According to transition-state theory on r2SCAN+rVV10, the reaction O-WF5* + H2S → O-WF4(SH)* + HF (co-reactant's ligand exchange; following O-H* + WF6 → O-WF5* + HF; the grafted W is bonded to one O of the surface) on hydroxylated α-cristobalite SiO2(101) (single silanols, 4.9 OH/nm²) (A_cell = 1.63 nm²) (remark: this method missed its lab check on barriers; a higher saddle may lie on the way; the products lie above the transition state) has a log10 of the rate constant of crossing the barrier in s⁻¹ (from the adsorbed state, 300 °C) of 1.3 and a log10 of the rate constant of crossing the barrier in s⁻¹ (from the adsorbed state, 400 °C) of 2.4.